DFT results

rigid-ion Morse (force field) gives O8 Si3 Ti1 (P3m1) (remark: doubtful: the cell and its end members may not have kept one structure) an energy relative to the composition-weighted average of SiO2 and TiO2 in their P63/mmc forms of 25.96 meV per atom.